Compound	System	Theory	Remark	Result
the aqueous oxidation of the Ge-Si bond of Ge(SiH3)(OH)2-SiH3 (a cluster model of SiGe) by H2O2	6 further explicit waters, etchant at 1 mol/L, multistep oxidation	ωB97M-V/SMD//B3LYP-D4	this method missed its lab check; no saddle was found, so a constrained structure stands in for it	third-step (Ge–Si bond scission) transition-state electronic energy relative to the reactants at infinite separation 0.6 kJ mol⁻¹
the aqueous cleavage of the Si-Si bond of Si(OH)3-SiH2OH (a cluster model of silicon) by F⁻	3 further explicit waters, etchant at 1 mol/L, associative path	ωB97M-V/SMD//B3LYP-D4	this method missed its lab check	electronic energy of TS3 (H transfer) relative to the separated reactants -41.5 kJ mol⁻¹